Computed values

crystal, symmetry, case, experimental value, method, remark, result
ZrSi5N8, "I-4, #82", "Bi incorporated on the Si sublattice (Bi_Si) (site 1 of 2), substitution level 1/10", -, GGA-PBE, -, c lattice constant 6.787 Å; avg. dopant–NN distance (4 neighbors) 2.232 Å; ΔV_atom/V_atom 4.440 %
W2GaCuO8, "P2, #3", "N incorporated on the O sublattice (N_O) (site 3 of 4), 3.12% N-doped", -, PBE0, doubtful, calculated width of the largest electronic gap close to EF 1.378 eV
NiPdGe2, "Pmc21, #26", "(010) slab, 6.0-Å-thick slab", -, SevenNet-l3i5 (machine-learned potential), -, surface energy γ 1.3 J m⁻²
WTaS2Se2, "P-6m2, #187", "Br incorporated on the S sublattice (Br_S), substitution level 1/8", -, RPBE, -, density of electronic states g(E) within roughly 0.4 eV on either side of the Fermi level 0.430 states/eV per atom
Pd2GeSi, "Pmn21, #31", -, -, GGA-PBEsol, -, atomic volume 15 Å³/atom
Cd2Zn3S3Se2, R3m, "(11-20) surface, 6.0 Å film", -, DFT-LDA, -, calculated band gap 2.0 eV
LaYAl2O6, R32, "Ti substituting for Y, 1 in 4", -, DFT-LDA, doubtful: it includes the strain energy of another functional's geometry, substitution energy 4.3 eV
Fe5Co, Cmmm, -, -, MEAM (force field), -, atomic volume 12 Å³/atom
VS2 (vanadium disulfide), "P-3m1, #164", -, "a = 3.221, c = 5.755 Å (octahedral coordination)", PBE+D3(BJ), -, unit cell dimension a 3.138 Å; c lattice constant 5.607 Å; mass density 3.995 g/cm^3; average distance from each atom to its closest neighbor 2.331 Å; mean layer spacing 5.607 Å
rock-salt lanthanum monotelluride, -, "I incorporated on the Te sublattice (I_Te), substitution level 1/16", -, r²SCAN, -, unit cell dimension a 6.492 Å; avg. dopant–NN distance (6 neighbors) 3.313 Å; ΔV_atom/V_atom 0.062 %
Al5Cu2Ni2Pt, "P3m1, #156", -, -, GGA-PBE, -, density of electronic states g(E) within roughly 0.2 eV on either side of the Fermi level 0.316 states/eV per atom
Zr3N2, "R-3c, #167", "C incorporated on the N sublattice (C_N), substitution level 1/12", -, GGA-PBEsol, -, density of electronic states g(E) within roughly 0.4 eV on either side of the Fermi level 0.480 states/eV per atom